rock salt GaN with Li on 4.17% of the cation sites and Ta on 4.17% of the cation sites, stress-free, one quasi-random Ga44Li2Ta2N48 cell by HSE06 on r2SCAN+rVV10 geometries (remark: not checked against measurements) → valence band top measured from that of the wurtzite phase, using anion alignment -0.07 eV, LUMO level relative to the wurtzite phase's LUMO, aligned at the anions -1.02 eV